Calculated properties

| Formula | Symmetry | System | Functional | Remark | Result |
|---|---|---|---|---|---|
| m-zirconium(IV) oxide | - | La-on-Zr substitution neighboring a La-on-Zr substitution (La_{Zr}–La_{Zr}), charge -1, spin 1/2, about C1 symmetry, nucleus: La with 7 O at 2.25 to 2.44 Å, part of the defect, 4.38 Å from the atom with the most spin | DD-PBE0 on HSE06 geometries | this charge is never the stable one | integrated spin magnetization in the atom's Voronoi volume 0.002 electrons |
| zirconium disilicide | Cmcm | added P atom, having taken the site of one Si, which it pushed off | RPBE + defect scattering theory | not checked against measurements; a host atom left its site as it relaxed | Δρ0,avg/c in the dilute limit 65.8 μΩ cm per at.% |
| pristine Rh(111) | - | O atom (in Cl2MoO; bonded to Mo, and to Rh of the surface) of reacted MoOCl4 (split into Cl2MoO (on Rh) and 2 × Cl (on Rh)), coverage 1.01 per nm² | r2SCAN+rVV10 | other products may be lower | O–Mo bond length 1.74 Å; bond length between adsorbate O and surface Rh 2.13 Å; height along the surface normal, measured from the adsorbate-free slab's topmost heavy atom 2.2 Å |
| cubic scandium sesquioxide | - | Al-on-Sc substitution (Al_{Sc}), on the Sc site with 6 O neighbours at a mean 2.12 Å, net spin 1 μB at charge +1 and 0 μB at charge 0, in a metastable form at charge 0 | HISS | from an extrapolated curve; such values missed their lab check | Franck–Condon relaxation energy in charge state +1 after a vertical transition from charge state 0 1.69 eV; Huang–Rhys factor in charge state +1, starting from the geometry of charge state 0 37 |
| a-GaZnO (Ga:Zn = 2:1) | - | O atom (bonded to 3 Ga; 2.97 Å from the defect) at an O vacancy (charge +2; the missing O was bonded to 3 Ga; nearest metals Ga at 2.1 Å, Ga at 2.1 Å, Ga at 2.6 Å, Ga at 2.8 Å and Zn at 2.9 Å) | LAK on r2SCAN geometries | such values missed their lab check; a learned potential made the glass | ¹⁷O NMR quadrupolar coupling parameter C_Q 5.44 MHz |
| amorphous In-Zn oxide (In:Zn = 2:1) | - | mean spectrum of 8 random O atoms, defect-free, quenched sample 4, 1 eV broadening, energy scale calibrated to ZnO's measured peak | r2SCAN with a full core hole | such values missed their lab check; a learned potential made the glass | photon energy at which the O K-edge absorption cross section first reaches 0.25 Mb 531.54 eV; E_centroid (O K-edge XAS, 528–548 eV) 538.28 eV; E_peak (O K-edge XAS, peak 1 of 2) 533.4 eV; absorption peak position E_peak at the O K edge (peak 2 of 2) 537.9 eV |
| splitting of surface-bound SiHCl3 into surface-bound SiHCl2 and Cl on the Co/Si-terminated (100) face of CoSi already carrying 20.5 adsorbed cobalt atoms per square nanometer | - | 1.17 nm² cell | harmonic transition-state theory on rev-vdW-DF2 | this method missed its lab check on clean surfaces' barriers; it may split as it lands; further bonds break past the saddle | log10(k1/s⁻¹), forward step, T = 200 °C 10.1; log10(k1/s⁻¹), forward step, T = 300 °C 10.6; log10(k1/s⁻¹), forward step, T = 400 °C 10.8 |
| γ-InSe in space group R3m with Ge on 3.12% of its In sites, N(Ge) = 5.3×10²⁰ cm⁻³ | - | bulk layered crystal, periodic array of neutral dopants, site beside 3 Se and 1 In (in its layer's upper half, along z), at the undoped r2SCAN+rVV10 lattice, site symmetry 3m, no spin-orbit coupling | r2SCAN on r2SCAN+rVV10 geometries | not checked against measurements | theoretical energy gap of the pure host crystal 0.814 eV |